Relaxed structures from a DFT study of N on O's site near the interface of amorphous HfO2 on amorphous SiO2

They can include metastable forms and reference structures, such as a clean host or a free molecule. Learned potentials proposed many of the starting structures, and made any amorphous part.

A periodic cell (Hf40NO149Si35, charge +3), relaxed in r2SCAN:
225
Lattice="11 0 0 0 11 0 0 0 24.3671" pbc="T T T"
Hf 8.052 7.304 0.067
Si 8.088 2.278 0.168
O 7.069 3.568 0.177
Hf 3.227 10.705 0.253
O 0.732 8.555 0.413
O 1.184 3.227 0.551
O 7.137 1.117 0.912
Hf 4.351 7.56 0.872
O 9.407 2.731 1.043
Hf 10.668 4.667 1.07
O 6.269 8.024 1.25
Hf 10.812 10.173 1.175
O 1.53 0.226 1.349
O 8.782 5.701 1.285
O 9.058 8.614 1.41
Hf 7.334 9.975 1.492
O 3.945 0.801 1.889
O 9.216 0.109 2.023
O 3.317 9.174 1.965
Hf 2.291 2.163 2.058
O 0.61 5.998 2.293
O 4.359 3.243 2.36
Hf 5.777 1.825 2.497
O 3.5 6.65 2.483
O 5.811 10.632 2.838
O 7.503 2.857 2.925
Hf 7.909 4.852 2.946
O 0.291 9.07 2.953
O 0.446 1.78 3.124
Hf 9.386 1.859 3.086
O 2.021 3.894 3.14
O 9.892 4.122 3.183
Hf 1.76 7.645 3.231
O 5.984 5.364 3.433
O 7.691 9.206 3.371
Hf 3.9 4.876 3.504
Hf 9.446 8.259 3.469
Hf 3.74 10.44 3.515
O 8.31 6.602 4.013
O 2.775 1.15 4.096
Hf 0.442 5.03 4.26
O 8.313 0.557 4.38
O 5.627 1.486 4.476
O 10.969 7.098 4.531
O 2.251 6.025 4.64
O 2.845 8.748 4.596
Hf 6.701 10.232 4.787
Hf 1.141 1.881 5.109
O 10.042 2.249 5.186
O 3.99 3.79 5.313
O 7.657 4.393 5.278
Hf 6.647 6.234 5.299
O 6.159 8.245 5.325
O 4.665 10.273 5.324
O 9.364 8.991 5.429
O 4.592 6.275 5.575
O 1.384 3.82 5.666
O 0.404 0.1 5.861
Hf 4.47 1.923 6.007
O 10.207 5.253 6.007
Hf 9.306 0.248 6.105
Hf 4.287 8.313 6.091
Hf 9.055 3.611 6.425
Hf 9.943 7.273 6.386
Hf 2.866 5.169 6.49
O 2.502 1.521 6.724
O 7.373 10.598 6.67
O 7.959 6.703 6.902
O 8.502 1.796 7.145
O 5.968 2.783 7.2
O 0.586 8.178 7.163
O 4.92 0.588 7.59
O 3.334 6.998 7.581
Hf 0.895 10.163 7.568
O 1.245 5.625 7.839
O 0.098 3.076 7.853
O 9.916 10.376 7.939
O 3.429 3.85 8.012
O 5.021 8.816 7.996
Hf 6.921 0.977 8.143
O 5.718 5.752 8.184
O 8.798 4.3 8.364
O 2.659 9.501 8.375
Hf 1.892 2.341 8.516
Hf 5.337 3.785 8.806
Hf 1.683 7.384 8.775
Hf 7.738 6.084 8.851
O 9.72 6.739 8.89
O 0.924 0.623 9.011
Hf 10.81 4.657 9.018
Hf 4.256 10.561 9.121
Hf 4.842 7.305 9.236
O 6.294 10.508 9.52
O 8.562 1.162 9.623
O 3.534 1.604 9.564
O 0.465 8.929 9.735
O 6.216 2.211 9.758
O 6.805 7.594 9.815
Hf 10.137 10.954 9.956
O 6.893 4.604 10.075
O 1.354 3.515 10.157
O 0.701 6.191 10.295
O 3.109 6.865 10.285
Hf 8.061 2.96 10.501
N 4.277 4.172 10.699
Hf 10.257 7.638 10.721
O 9.04 9.338 10.708
O 9.865 3.896 10.767
O 4.794 8.752 10.95
Hf 7.042 9.392 10.971
O 3.91 10.961 11.321
O 10.638 1.107 11.456
Hf 4.001 2.005 11.521
O 8.732 6.594 11.575
O 3.532 4.285 11.668
Hf 0.302 2.898 11.794
Hf 2.038 6.11 11.977
Si 4.069 9.591 12.179
O 7.183 10.937 12.158
O 7.878 2.493 12.349
O 2.224 1.95 12.455
O 0.496 7.391 12.467
O 5.429 1.824 12.805
O 7.054 8.135 12.83
O 2.657 9.17 12.847
O 0.952 4.623 12.919
Si 6.973 1.309 12.993
Si 8.211 6.954 13.049
O 3.335 6.471 13.396
O 5.123 9.72 13.398
O 0.346 2.571 13.948
O 7.587 5.775 13.921
O 9.384 7.719 13.874
Si 1.656 1.603 13.984
O 1.287 0.053 14.056
Si 10.959 7.409 14.059
Si 6.183 8.747 14.144
Si 1.948 9.605 14.288
O 9.521 4.169 14.428
O 7.403 1.074 14.525
Si 0.155 4.361 14.535
O 4.875 4.796 14.74
Si 4.276 6.311 14.705
O 5.444 7.457 14.722
O 0.752 8.628 14.711
O 0.28 6.032 14.766
O 2.8 1.998 15.005
Si 8.252 4.888 15.132
O 7.235 9.518 15.073
O 3.05 9.594 15.445
Si 7.8 10.973 15.628
O 7.103 3.923 15.739
O 9.374 0.036 16.03
O 0.661 3.971 16.035
Si 5.507 3.983 16.028
O 3.479 6.52 16.094
O 4.956 2.476 16.24
O 8.761 5.865 16.317
Si 3.443 1.98 16.505
O 0.441 1.438 16.873
O 7.078 0.282 17.025
Si 3.471 9.962 16.969
O 5.048 9.757 17.098
O 3.259 0.541 17.181
Si 0.963 2.958 17.258
Si 10.087 0.661 17.368
O 2.573 2.977 17.426
O 5 4.775 17.358
Si 4.225 6.196 17.509
O 5.407 7.253 17.76
Si 8.945 5.809 17.926
O 2.711 9.047 18.041
Si 6.256 10.311 17.997
O 9.208 1.783 18.152
O 8.844 4.295 18.437
O 10.302 6.564 18.367
O 7.098 9.026 18.507
O 10.343 10.509 18.484
O 0.259 3.353 18.658
O 3.146 6.446 18.68
O 7.754 6.524 18.692
Si 6.56 7.538 18.84
Si 9.695 3.073 19.01
Si 2.666 7.921 19.21
O 5.878 0.154 19.319
O 1.165 7.817 19.7
Si 10.667 7.264 19.779
Si 9.827 10.174 19.995
O 9.759 8.565 20.139
O 6 7.322 20.337
O 8.366 10.788 20.308
O 3.615 8.382 20.458
Si 6.888 0.385 20.563
O 9.469 2.868 20.606
O 7.008 1.966 20.838
O 10.495 6.157 20.969
O 10.861 10.847 21.069
Si 4.716 7.514 21.285
Si 8.194 2.761 21.592
O 3.99 6.139 21.726
O 6.215 10.682 21.851
O 7.661 4.219 22.042
Si 0.38 0.268 22.53
Si 10.691 6.532 22.535
O 1.063 7.463 22.472
O 0.949 1.803 22.562
O 5.329 8.295 22.595
O 2.547 4.04 22.771
O 5.13 4.078 22.875
Si 3.832 5.049 22.925
O 1.692 10.236 22.908
O 8.512 1.968 23
O 9.42 7.359 23.067
Si 6.08 9.664 23.061
Si 6.631 4.51 23.262
Si 1.587 8.612 23.436
Si 1.915 2.732 23.488
O 10.868 5.313 23.605
O 6.721 6.042 23.695
O 10.384 10.936 23.737
O 7.498 9.331 23.801
O 3.144 8.606 23.892
O 3.027 1.733 24.145
O 3.834 5.89 24.307
O 5.204 10.296 24.29

A periodic cell (Hf40NO149Si35, charge +3, net moment 2 μB), relaxed in r2SCAN:
225
Lattice="11 0 0 0 11 0 0 0 24.3671" pbc="T T T"
Hf 8.052 7.311 0.067
Si 8.078 2.281 0.174
O 7.067 3.578 0.189
Hf 3.219 10.71 0.259
O 0.721 8.56 0.413
O 1.175 3.225 0.548
O 7.126 1.121 0.917
Hf 4.349 7.573 0.868
O 9.401 2.732 1.044
Hf 10.671 4.673 1.068
Hf 10.803 10.181 1.173
O 1.521 0.234 1.348
O 8.786 5.701 1.267
O 6.268 8.031 1.258
O 9.051 8.622 1.413
Hf 7.323 9.978 1.497
O 3.94 0.806 1.892
O 9.212 0.117 2.029
O 3.307 9.185 1.97
Hf 2.288 2.17 2.059
O 0.603 6.016 2.287
O 4.357 3.245 2.353
Hf 5.773 1.829 2.507
O 3.497 6.667 2.479
O 7.501 2.857 2.926
Hf 7.904 4.853 2.921
O 5.806 10.645 2.852
O 0.287 9.087 2.953
O 0.446 1.797 3.131
Hf 9.386 1.864 3.088
O 2.022 3.918 3.113
O 9.889 4.13 3.177
Hf 1.758 7.661 3.225
O 5.98 5.377 3.403
O 7.689 9.223 3.377
Hf 3.894 4.886 3.484
Hf 9.445 8.275 3.474
Hf 3.733 10.451 3.524
O 8.31 6.609 3.98
O 2.766 1.163 4.095
Hf 0.444 5.045 4.248
O 8.309 0.566 4.391
O 5.621 1.505 4.495
O 10.971 7.116 4.532
O 2.255 6.038 4.631
O 2.839 8.759 4.597
Hf 6.697 10.246 4.798
Hf 1.135 1.886 5.118
O 10.038 2.25 5.188
O 3.998 3.811 5.293
O 7.638 4.403 5.253
Hf 6.649 6.253 5.261
O 6.159 8.26 5.319
O 4.661 10.279 5.329
O 9.351 8.991 5.442
O 1.391 3.828 5.644
O 4.604 6.285 5.58
O 0.396 0.106 5.872
Hf 4.469 1.965 6.021
O 10.202 5.26 5.973
Hf 9.301 0.27 6.118
Hf 4.285 8.32 6.084
Hf 9.04 3.63 6.397
Hf 9.941 7.276 6.389
Hf 2.87 5.18 6.482
O 2.507 1.52 6.726
O 7.364 10.621 6.69
O 7.941 6.695 6.883
O 8.496 1.818 7.156
O 5.975 2.804 7.246
O 0.579 8.19 7.168
O 4.918 0.611 7.594
O 3.325 7.016 7.569
Hf 0.891 10.171 7.578
O 0.129 3.072 7.84
O 1.235 5.634 7.822
O 3.43 3.847 7.981
O 5.017 8.839 7.986
O 9.913 10.395 7.951
Hf 6.92 0.992 8.161
O 5.673 5.751 8.247
O 8.853 4.344 8.304
O 2.654 9.502 8.386
Hf 1.904 2.35 8.521
Hf 5.316 3.783 8.847
Hf 7.742 6.086 8.838
Hf 1.678 7.385 8.771
O 9.715 6.766 8.884
O 0.935 0.627 9.028
Hf 10.813 4.649 9.003
Hf 4.253 10.567 9.101
Hf 4.841 7.33 9.238
O 6.277 10.514 9.537
O 8.541 1.159 9.636
O 3.557 1.637 9.591
O 0.463 8.934 9.744
O 6.169 2.214 9.831
O 6.812 7.609 9.8
O 6.974 4.582 10.008
Hf 10.135 10.953 9.964
O 1.347 3.515 10.158
O 0.695 6.188 10.285
O 3.117 6.826 10.269
Hf 8.046 2.941 10.547
Hf 10.256 7.635 10.725
O 9.041 9.339 10.715
O 9.853 3.879 10.757
N 4.405 4.238 10.894
O 4.798 8.717 10.975
Hf 7.044 9.387 10.977
O 3.874 10.912 11.313
O 10.612 1.11 11.468
Hf 3.977 1.911 11.56
O 8.725 6.593 11.569
Hf 0.296 2.898 11.788
O 3.512 4.28 11.758
Hf 2.033 6.053 11.965
Si 4.059 9.55 12.191
O 7.191 10.93 12.169
O 7.819 2.508 12.396
O 2.214 1.925 12.476
O 0.503 7.353 12.468
O 7.051 8.133 12.833
O 5.391 1.742 12.855
O 0.918 4.602 12.929
O 2.644 9.161 12.861
Si 6.955 1.286 13.024
Si 8.21 6.951 13.046
O 3.284 6.492 13.405
O 5.116 9.712 13.402
O 7.581 5.775 13.919
O 9.388 7.715 13.862
Si 1.619 1.58 14.004
O 0.318 2.552 13.95
O 1.251 0.029 14.058
Si 10.96 7.383 14.057
Si 6.174 8.733 14.149
Si 1.933 9.59 14.299
O 9.493 4.148 14.446
O 7.404 1.052 14.547
Si 0.126 4.341 14.545
O 4.834 4.796 14.737
Si 4.238 6.314 14.701
O 5.423 7.444 14.712
O 0.751 8.597 14.721
O 0.25 6.009 14.779
O 2.765 1.967 15.023
Si 8.227 4.885 15.137
O 7.223 9.496 15.087
O 3.035 9.604 15.455
Si 7.795 10.947 15.646
O 7.069 3.927 15.733
O 9.368 0.008 16.046
O 0.64 3.947 16.041
Si 5.474 3.984 16.021
O 3.459 6.53 16.1
O 4.932 2.473 16.23
O 8.732 5.863 16.323
Si 3.427 1.97 16.515
O 0.431 1.419 16.885
O 7.07 0.265 17.04
Si 3.461 9.958 16.981
O 5.037 9.741 17.107
O 3.26 0.537 17.207
Si 0.948 2.942 17.267
Si 10.078 0.642 17.382
O 2.558 2.97 17.434
O 4.968 4.768 17.356
Si 4.207 6.194 17.511
O 5.4 7.239 17.764
Si 8.927 5.798 17.93
O 2.696 9.044 18.049
Si 6.245 10.294 18.009
O 9.197 1.766 18.162
O 8.834 4.28 18.429
O 10.282 6.558 18.37
O 7.092 9.01 18.512
O 10.331 10.493 18.498
O 0.247 3.338 18.668
O 3.135 6.446 18.687
O 7.739 6.502 18.712
Si 6.549 7.525 18.847
Si 9.681 3.061 19.015
Si 2.65 7.918 19.218
O 5.864 0.136 19.331
O 1.147 7.815 19.699
Si 10.652 7.257 19.782
Si 9.811 10.163 20.009
O 9.742 8.555 20.153
O 5.984 7.324 20.344
O 8.35 10.777 20.323
O 3.597 8.381 20.468
Si 6.874 0.38 20.572
O 9.453 2.866 20.611
O 6.995 1.964 20.837
O 10.49 6.15 20.972
O 10.848 10.842 21.075
Si 4.701 7.516 21.292
Si 8.176 2.761 21.595
O 3.98 6.139 21.733
O 6.196 10.692 21.866
O 7.647 4.22 22.046
Si 0.371 0.272 22.531
Si 10.69 6.533 22.535
O 1.058 7.469 22.471
O 0.944 1.806 22.558
O 5.317 8.297 22.602
O 2.541 4.042 22.775
O 5.123 4.082 22.889
Si 3.825 5.052 22.933
O 1.683 10.241 22.91
O 8.492 1.969 23.004
O 9.418 7.36 23.067
Si 6.07 9.665 23.069
Si 6.624 4.516 23.271
Si 1.578 8.618 23.437
Si 1.909 2.733 23.487
O 10.873 5.315 23.603
O 6.714 6.05 23.7
O 10.374 10.947 23.739
O 7.493 9.334 23.801
O 3.134 8.613 23.895
O 3.022 1.734 24.143
O 3.827 5.898 24.313
O 5.199 10.286 24.308

A periodic cell (Hf40NO149Si35, charge +4, net moment 1 μB), relaxed in r2SCAN:
225
Lattice="11 0 0 0 11 0 0 0 24.3671" pbc="T T T"
Hf 8.026 7.303 0.054
Si 8.025 2.279 0.154
O 7.022 3.581 0.181
Hf 3.212 10.693 0.203
O 0.659 8.559 0.393
O 1.178 3.22 0.6
O 7.069 1.129 0.905
Hf 4.324 7.548 0.861
O 9.353 2.728 1.029
Hf 10.617 4.641 1.05
Hf 10.767 10.175 1.181
O 1.529 0.182 1.305
O 8.758 5.691 1.271
O 6.236 8.012 1.268
O 9.024 8.601 1.417
Hf 7.29 9.974 1.486
O 3.924 0.768 1.864
O 9.126 0.084 2
O 3.279 9.124 1.985
Hf 2.219 2.048 2.054
O 0.625 5.904 2.318
O 4.204 3.239 2.38
Hf 5.702 1.84 2.486
O 3.466 6.607 2.48
O 7.429 2.862 2.909
Hf 7.867 4.84 2.913
O 0.276 9.051 2.94
O 5.805 10.672 2.867
O 0.333 1.604 3.048
Hf 9.33 1.841 3.057
O 9.833 4.112 3.176
Hf 1.761 7.643 3.245
O 5.926 5.349 3.444
O 7.667 9.217 3.382
O 1.82 3.612 3.483
Hf 3.914 4.884 3.535
Hf 9.421 8.266 3.464
Hf 3.742 10.398 3.504
O 2.667 1.017 4.002
O 8.274 6.602 3.971
Hf 0.374 5.038 4.258
O 8.296 0.581 4.397
O 5.546 1.552 4.48
O 10.969 7.115 4.526
O 2.244 5.956 4.641
O 2.852 8.707 4.617
Hf 6.704 10.244 4.805
Hf 1.144 1.901 5.007
O 10.062 2.305 5.149
O 3.971 3.833 5.34
O 7.625 4.404 5.26
Hf 6.673 6.263 5.298
O 4.67 10.272 5.325
O 6.189 8.268 5.363
O 9.353 8.994 5.438
O 4.61 6.311 5.603
O 0.407 0.131 5.805
O 1.365 3.839 5.817
O 10.194 5.279 5.973
Hf 9.322 0.278 6.101
Hf 4.517 2.012 6.076
Hf 4.317 8.355 6.117
Hf 9.037 3.636 6.394
Hf 9.968 7.309 6.404
Hf 2.931 5.264 6.543
O 2.533 1.536 6.656
O 7.386 10.638 6.694
O 7.97 6.703 6.897
O 8.553 1.819 7.161
O 0.612 8.233 7.163
O 6.04 2.824 7.268
Hf 0.936 10.224 7.509
O 4.95 0.63 7.614
O 3.363 7.058 7.607
O 0.227 3.175 7.67
O 1.268 5.702 7.82
O 9.963 10.403 7.919
O 3.485 3.867 7.984
O 5.048 8.862 8.02
Hf 6.964 0.993 8.177
O 8.91 4.356 8.3
O 5.709 5.767 8.263
O 2.676 9.547 8.37
Hf 1.976 2.366 8.478
Hf 1.7 7.454 8.798
Hf 5.372 3.799 8.878
Hf 7.779 6.101 8.863
O 9.754 6.784 8.882
O 0.946 0.683 8.96
Hf 10.852 4.701 8.997
Hf 4.29 10.578 9.124
Hf 4.875 7.349 9.27
O 6.316 10.531 9.549
O 8.58 1.159 9.634
O 3.578 1.664 9.59
O 6.845 7.621 9.816
O 0.489 8.97 9.773
O 6.2 2.219 9.857
Hf 10.186 10.946 9.945
O 7.026 4.579 10.01
O 1.327 3.508 10.077
O 0.719 6.212 10.284
O 3.133 6.872 10.283
Hf 8.088 2.929 10.57
O 9.884 3.895 10.738
Hf 10.275 7.653 10.748
O 9.067 9.355 10.713
N 4.435 4.282 10.895
O 4.822 8.751 10.969
Hf 7.076 9.407 11.002
O 3.898 10.934 11.322
O 10.656 1.123 11.433
Hf 4.016 1.931 11.571
O 8.739 6.601 11.556
O 3.484 4.29 11.694
Hf 0.331 2.913 11.77
Hf 2.055 6.096 11.991
Si 4.078 9.566 12.2
O 7.218 10.948 12.185
O 7.862 2.512 12.418
O 2.244 1.953 12.466
O 0.511 7.376 12.473
O 7.064 8.134 12.832
O 5.423 1.766 12.866
O 0.941 4.621 12.905
O 2.66 9.164 12.852
Si 8.216 6.943 13.041
Si 6.984 1.299 13.051
O 3.329 6.498 13.404
O 5.138 9.714 13.406
O 0.339 2.569 13.927
O 7.586 5.76 13.898
O 9.394 7.703 13.859
O 1.27 0.043 14.025
Si 1.64 1.594 13.997
Si 10.967 7.393 14.069
Si 6.194 8.735 14.16
Si 1.942 9.603 14.291
O 9.511 4.164 14.436
Si 0.143 4.348 14.545
O 7.419 1.06 14.573
O 4.857 4.793 14.737
Si 4.269 6.312 14.712
O 5.452 7.445 14.726
O 0.752 8.618 14.715
O 0.286 6.016 14.771
O 2.781 1.972 15.02
Si 8.237 4.886 15.13
O 7.25 9.499 15.085
O 3.044 9.614 15.443
O 7.085 3.924 15.733
Si 7.815 10.945 15.664
O 9.39 0.006 16.05
O 0.651 3.943 16.036
Si 5.49 3.981 16.027
O 3.468 6.526 16.096
O 4.947 2.47 16.232
O 8.734 5.88 16.306
Si 3.44 1.97 16.519
O 0.446 1.418 16.89
Si 3.469 9.956 16.974
O 7.091 0.247 17.059
O 5.046 9.737 17.089
O 3.269 0.535 17.204
Si 0.959 2.943 17.271
Si 10.092 0.642 17.389
O 2.569 2.972 17.433
O 4.977 4.768 17.356
Si 4.198 6.185 17.516
O 5.374 7.242 17.79
Si 8.922 5.806 17.917
O 2.698 9.035 18.031
Si 6.244 10.279 18.012
O 9.207 1.766 18.162
O 8.85 4.281 18.397
O 10.266 6.58 18.361
O 7.084 8.995 18.527
O 10.332 10.491 18.507
O 0.254 3.339 18.671
O 3.106 6.431 18.677
O 7.718 6.48 18.703
Si 6.539 7.51 18.86
Si 9.684 3.067 19.006
Si 2.639 7.912 19.202
O 5.844 0.12 19.329
O 1.138 7.824 19.697
Si 10.643 7.265 19.777
Si 9.795 10.165 20.012
O 9.734 8.558 20.169
O 8.331 10.777 20.32
O 5.985 7.303 20.363
O 3.594 8.373 20.449
Si 6.854 0.376 20.566
O 9.431 2.88 20.602
O 6.969 1.961 20.826
O 10.478 6.142 20.958
O 10.818 10.857 21.087
Si 4.684 7.505 21.282
Si 8.15 2.764 21.577
O 3.947 6.136 21.727
O 6.181 10.687 21.868
O 7.619 4.221 22.038
Si 0.34 0.277 22.541
Si 10.672 6.509 22.523
O 1.041 7.443 22.475
O 0.902 1.816 22.594
O 5.283 8.288 22.605
O 2.504 4.042 22.788
O 5.09 4.076 22.873
Si 3.793 5.047 22.922
O 1.655 10.235 22.903
O 8.457 1.97 22.992
O 9.398 7.326 23.066
Si 6.055 9.648 23.058
Si 6.589 4.516 23.253
Si 1.538 8.61 23.431
Si 1.887 2.734 23.504
O 10.848 5.286 23.596
O 6.679 6.047 23.699
O 7.474 9.315 23.798
O 10.351 10.951 23.756
O 3.095 8.604 23.899
O 3.001 1.719 24.135
O 3.798 5.884 24.307
O 5.194 10.261 24.315

A periodic cell (Hf40NO149Si35, charge +5), relaxed in r2SCAN:
225
Lattice="11 0 0 0 11 0 0 0 24.3671" pbc="T T T"
Si 7.958 2.312 0.126
Hf 3.23 10.82 0.058
O 7.061 3.717 0.219
O 0.569 8.658 0.287
O 1.258 3.191 0.55
O 6.973 1.209 0.884
O 9.325 2.727 0.948
Hf 10.626 4.596 0.88
Hf 4.269 7.549 0.88
O 8.831 5.763 1.05
Hf 10.747 10.277 1.14
O 1.561 0.233 1.184
O 6.186 8.011 1.189
O 8.973 8.631 1.303
Hf 7.21 9.979 1.418
O 3.852 0.794 1.829
O 9.023 0.094 1.903
O 3.149 9.007 2.044
Hf 2.127 2.03 2.119
O 0.628 5.83 2.174
Hf 5.63 1.851 2.495
O 4.115 3.24 2.515
Hf 7.811 4.865 2.546
O 3.453 6.517 2.536
O 0.231 9.055 2.826
O 5.706 10.607 2.807
O 0.244 1.476 2.949
O 7.372 2.915 2.892
Hf 9.266 1.835 2.993
O 9.714 4.114 3.001
Hf 1.745 7.668 3.171
Hf 9.368 8.216 3.297
O 7.587 9.138 3.279
Hf 3.673 10.353 3.447
O 5.973 5.282 3.461
O 1.565 3.453 3.643
Hf 3.958 4.906 3.723
O 8.265 6.45 3.841
O 2.652 1.005 4.033
Hf 0.276 5.013 4.037
O 8.205 0.556 4.297
O 10.971 7.107 4.323
O 5.574 1.454 4.437
O 2.76 8.637 4.61
Hf 6.631 10.148 4.715
O 2.14 5.739 4.753
Hf 1.123 1.927 5.07
O 10.011 2.355 5.082
O 9.297 8.933 5.239
Hf 6.678 6.21 5.25
O 6.082 8.198 5.335
O 4.59 10.241 5.267
O 3.76 3.552 5.426
O 4.569 6.125 5.504
O 0.22 0.114 5.557
O 7.388 4.428 5.848
O 10.218 5.227 5.751
Hf 9.194 0.337 6.017
Hf 4.392 1.63 5.98
Hf 4.195 8.23 6.133
Hf 10.027 7.319 6.169
Hf 9.051 3.649 6.394
O 2.4 1.095 6.631
O 1.264 3.379 6.633
Hf 2.757 5.027 6.626
O 7.306 10.602 6.603
O 8.164 6.786 6.858
O 0.507 8.272 7.086
O 8.491 1.834 7.157
O 5.908 2.504 7.18
Hf 0.924 10.35 7.23
O 4.833 0.367 7.577
O 3.367 6.826 7.601
O 2.694 9.442 7.631
O 9.85 10.345 7.738
O 1.197 5.734 7.931
O 5.134 8.655 7.94
Hf 6.775 0.8 8.124
O 3.543 3.768 8.139
O 5.88 5.758 8.137
O 9.475 4.353 8.231
Hf 2.019 2.302 8.355
O 0.647 0.825 8.628
Hf 5.543 3.763 8.648
Hf 7.907 6.042 8.715
Hf 1.737 7.66 8.657
Hf 4.076 10.227 9.042
O 9.801 6.737 9.235
Hf 10.997 4.965 9.347
Hf 5.008 7.262 9.293
O 3.217 1.125 9.457
O 8.286 1.014 9.557
O 7.371 4.223 9.588
O 6.12 10.369 9.59
O 0.472 9.174 9.665
Hf 10.061 10.944 9.664
O 7.01 7.508 9.759
O 3.263 8.258 9.821
O 5.675 2.219 9.934
O 1.217 3.399 9.878
O 4.672 5.037 10.397
O 1.061 6.503 10.527
Hf 8.458 2.776 10.59
O 9.066 9.435 10.686
Hf 10.328 7.854 10.828
O 10.279 1.51 10.985
O 9.981 4.117 11.015
N 3.908 4.253 11.03
Hf 7.059 9.326 11.04
Hf 4.212 1.637 11.269
O 5.154 8.301 11.308
O 3.945 10.58 11.264
O 2.936 4.763 11.556
Hf 0.434 2.877 11.822
O 8.898 6.838 11.841
O 2.442 2.115 12.224
Si 4.164 9.258 12.2
O 7.192 10.895 12.186
O 7.744 2.493 12.323
Hf 1.801 6.29 12.561
O 0.296 7.677 12.674
O 5.343 1.628 12.834
O 2.741 8.693 12.85
Si 6.919 1.265 13.013
O 7.125 8.225 13.01
O 0.825 4.606 13.204
Si 8.248 7.056 13.279
O 5.051 9.681 13.499
O 0.409 2.012 13.619
O 3.388 6.299 13.62
O 2.153 10.986 13.733
Si 1.946 1.57 13.75
O 7.607 5.782 14.005
Si 2.191 9.488 14.25
O 9.287 7.795 14.317
Si 10.867 7.764 14.282
Si 6.158 8.778 14.27
O 7.393 1.117 14.538
O 9.604 4.353 14.654
O 0.713 9.029 14.745
Si 0.16 4.737 14.758
O 0.515 6.373 14.829
O 5.491 7.439 14.831
O 2.822 2.235 14.892
O 5.029 4.761 14.905
Si 4.388 6.243 14.888
O 7.172 9.593 15.193
Si 8.219 4.955 15.28
O 3.17 9.204 15.464
Si 7.767 0.047 15.679
O 7.192 3.879 15.899
O 9.346 0.085 16.037
O 0.776 4.027 16.034
Si 5.588 3.913 16.191
O 4.994 2.412 16.277
O 3.566 6.417 16.261
Si 3.449 1.959 16.378
O 8.636 6.008 16.43
O 3.19 0.435 16.803
O 0.411 1.475 16.839
Si 3.517 9.868 16.909
O 7.063 0.376 17.084
O 5.088 9.742 17.116
Si 1 2.945 17.259
Si 10.066 0.708 17.366
O 2.604 2.869 17.413
O 5.066 4.675 17.538
Si 4.333 6.127 17.668
O 5.55 7.169 17.816
Si 8.955 5.894 18.015
Si 6.278 10.33 18.011
O 2.76 9.071 18.065
O 9.213 1.838 18.167
O 10.347 6.66 18.302
O 8.909 4.358 18.442
O 7.166 9.058 18.48
O 10.295 10.545 18.473
O 0.297 3.372 18.65
O 3.259 6.482 18.817
O 7.864 6.585 18.939
Si 6.644 7.59 18.912
Si 9.726 3.116 19.021
Si 2.708 7.967 19.247
O 5.823 0.117 19.339
Si 10.701 7.336 19.732
O 1.192 7.885 19.678
Si 9.782 10.218 19.986
O 9.78 8.609 20.145
O 8.308 10.791 20.338
O 6.018 7.482 20.392
O 3.595 8.471 20.52
Si 6.838 0.425 20.557
O 9.455 2.918 20.615
O 6.974 2.021 20.737
O 10.557 6.171 20.87
O 10.806 10.937 21.035
Si 4.703 7.586 21.302
Si 8.132 2.805 21.537
O 4.026 6.177 21.705
O 6.131 10.8 21.876
O 7.617 4.263 22.015
Si 10.751 6.525 22.432
O 1.115 7.458 22.448
Si 0.341 0.345 22.485
O 0.9 1.885 22.531
O 5.262 8.364 22.633
O 2.517 4.104 22.724
O 1.652 10.29 22.823
O 5.1 4.103 22.897
Si 3.81 5.091 22.89
O 9.463 7.343 22.947
O 8.34 1.994 22.959
Si 6.031 9.729 23.039
Si 6.596 4.584 23.227
Si 1.946 2.76 23.411
Si 1.532 8.677 23.389
O 10.9 5.262 23.459
O 6.676 6.122 23.62
O 10.355 0.054 23.711
O 7.472 9.388 23.723
O 3.116 1.722 23.857
O 3.074 8.684 23.918
Hf 8.059 7.396 24.243
O 3.77 5.926 24.277
O 5.219 10.32 24.339
